Simulation summary

With r²SCAN+D3(BJ), we obtain for Ca<sub>2</sub>LaLu (P4mm, #99) a density of states within about 0.2 eV of the Fermi energy of 1.185 states/eV per atom and a Fermi-surface average of v<sub>F</sub> of 1.678 10⁵ m/s.
With PET-MAD-S 1.6 (machine-learned potential), we obtain for Tl<sub>7</sub>InS<sub>4</sub> (P3m1, #156) a polycrystalline transverse sound velocity of 1.101 km s⁻¹ and a Debye temperature from elastic wave velocities of 117.2 K.
Calculations on Sr<sub>3</sub>Al<sub>2</sub>As<sub>4</sub> (C2/c, #15) (at 1.5 GPa) with r²SCAN+D3(BJ) yield a lowest optical-branch frequency at the BZ center (negative for an imaginary mode) of 61.40 cm-1, a mean high-frequency relative permittivity of 8.073 and a mean long-wavelength refractive index of 2.841.
Calculations on LiMgPtSb (F-43m, #216) with HSE06 yield a density of states within about 0.2 eV of the Fermi energy of 0.090 states/eV per atom.
With r2SCAN, we obtain for BeCu<sub>2</sub>I<sub>4</sub> (I-42m, #121) a lowest optical-branch frequency at the BZ center (negative for an imaginary mode) of 51.97 cm-1, a mean high-frequency relative permittivity of 4.806, a mean long-wavelength refractive index of 2.192 and an extraordinary minus ordinary refractive index of -0.004.
Calculations on Cs<sub>2</sub>CaH<sub>2</sub>F<sub>2</sub> (I4/mmm, #139) with r²SCAN+D3(BJ) (remark: without LO-TO splitting) yield a highest-frequency Γ mode without LO–TO splitting of 950 cm-1.
Calculations on Cu<sub>2</sub>GaAsSe<sub>4</sub> (I-42m, #121) with r2SCAN yield a volume per atom of 23.1 Å3/atom.
Calculations on ScZr<sub>2</sub>Mg (I-4m2, #119) with PBEsol yield a density of states within about 0.2 eV of the Fermi energy of 1.169 states/eV per atom, a Fermi-surface average of v<sub>F</sub> of 2.459 10⁵ m/s, a Voigt–Reuss–Hill shear modulus of 37.62 GPa, a Hill Young's modulus E<sub>H</sub> of 96.42 GPa, a stiffness matrix element C11 of 106.8 GPa and a stiffness matrix element C12 of 55.86 GPa.
Calculations on ScZrCu<sub>4</sub>Ga<sub>2</sub> (P-6m2, #187) with MACE-MPA-0 (machine-learned potential) yield a stiffness matrix element C44 of 54.37 GPa, a ν<sub>H</sub> of 0.300, a longitudinal sound speed in the polycrystalline material of 5.196 km s⁻¹, a polycrystalline transverse sound velocity of 2.777 km s⁻¹ and a Debye temperature from elastic wave velocities of 369.3 K.
With PBEsol, we obtain for InPbI<sub>2</sub>Br (Cm, #8) a calculated VBM–CBM gap of 1.37 eV.
Calculations on NiAgZn<sub>5</sub> (P4/mmm, #123) with HSE06 yield a calculated VBM–CBM gap of 0.00 eV.
With MS0, we obtain for AlB<sub>4</sub>P<sub>4</sub>Sb (I-4, #82) a harmonic mean of the directional hole effective masses of 0.455 m_e.
Calculations on Ag<sub>4</sub>Au<sub>2</sub>TaNbSe<sub>4</sub>S<sub>4</sub> (Pmm2, #25) with DD-RSH-CAM yield a calculated VBM–CBM gap of 2.68 eV.
Calculations on AlB<sub>2</sub>P<sub>3</sub> (P3m1, #156) with PBEsol yield an enthalpy of formation of -0.23 eV per atom.
With r2SCAN, we obtain for V<sub>2</sub>IrC (R3m, #160) (+1% uniaxial strain along [11-20], other dimensions held) a lowest optical-branch frequency at the BZ center (negative for an imaginary mode) of 115.3 cm-1.
With HSE06, we obtain for In4As3Bi (P-43m) (remark: without LO-TO splitting) a highest-frequency Γ mode without LO–TO splitting of 201 cm-1.
With SevenNet-l3i5 (machine-learned potential), we obtain for In<sub>6</sub>BiSbTe<sub>4</sub> (C2/m, #12) (remark: without LO-TO splitting) a highest-frequency Γ mode without LO–TO splitting of 109 cm-1.
With optB88-vdW, we obtain for Au<sub>2</sub>TiSe<sub>3</sub> (Imm2, #44) a harmonic mean of the directional hole effective masses of 0.333 m_e.
With PET-MAD-S 1.6 (machine-learned potential), we obtain for rhombohedral RbLi2P (R-3m, no. 166) an enthalpy of formation of -0.66 eV per atom.
Calculations on LaGaTe2 (Pmc21) with LDA yield an enthalpy of formation of -1.12 eV per atom.
With HSE06, we obtain for CdGe2ZnO4 (Pm) an enthalpy of formation of -1.19 eV per atom.
Calculations on CoNi<sub>3</sub>Cu<sub>2</sub>Sn<sub>2</sub> (Fmmm, #69) with HSE06 yield a volume per atom of 12.9 Å3/atom.
With PET-MAD-S 1.6+D3(BJ) (machine-learned potential), we obtain for HfSnO4 (Cmmm) (at 5 GPa) (remark: without LO-TO splitting) a highest-frequency Γ mode without LO–TO splitting of 813 cm-1.
Calculations on Ta<sub>6</sub>CN<sub>5</sub> (Amm2, #38) with PET-MAD-S 1.6 (machine-learned potential) yield a lowest optical-branch frequency at the BZ center (negative for an imaginary mode) of 143.7 cm-1.